First-principles data

According to r2SCAN+rVV10, SnCdBr6 (R-3) has a hole effective mass (harmonic mean over directions) of 0.804 m_e.
According to MS-B86bl, CoB2O4 (cobalt metaborate) (C2/c) (remark: not the ground state) has a largest atomic spin magnetic moment of 2.661 Bohr magnetons.